| Formula | Space group | System | Functional | Work function Φ [eV] |
|---|---|---|---|---|
| TaW2GeSi5 | C2 | (20-1) surface | r2SCAN | 4.44 |
| (01-12) Mg₆Sn₂Sb surface | #164 | - | r2SCAN | 3.47 |
| (10-3) Sc₇Ti₂TaN₁₀ surface | #10 | - | r2SCAN | 2.29 |
| (001) TiNb₃O surface | #129 | - | PBEsol | 2.76 |
| (001) YRhSi₂ surface | #63 | - | r2SCAN+rVV10 | 4.18 |
| (0001) Fe₄CoGa₂ surface | #166 | - | r2SCAN | 4.42 |
| ZnCo2Se4 | C2/m | (101) surface, no spin | r2SCAN+rVV10 | 5.10 |
| BaGa4 | I4/mmm | (101) surface | r2SCAN+rVV10 | 2.53 |
| (01-12) Ti₂Nb₃Al surface | #164 | - | r2SCAN | 4.35 |
| (11-22) AlB2-type BaGa₂ surface | #191 | - | r2SCAN+rVV10 | 3.03 |
| (102) MgAl₃ surface | #123 | - | r2SCAN | 3.92 |
| Ca3AlO | Pm-3m | (210) surface | PBEsol | 2.81 |